First-principles data

| Formula | Space group | Method | Atomic volume [Å3/atom] |
|---|---|---|---|
| LiNiSbO4 | P4122 | r2SCAN+rVV10 | 11.0 |